Computed values

At the r2SCAN+D4 level, C6H9PN2 (Cm) shows an energy of formation of 0.03 eV per atom.

According to r²SCAN, Na2TlInS4 (I-4) has an energy of formation of -0.88 eV per atom.

According to r²SCAN, TiNiAl (P-62m) has an energy of formation of -0.58 eV per atom.

According to r²SCAN, lithium zinc orthosilicate (Li2ZnSiO4) (I-42m) has an energy of formation of -2.48 eV per atom.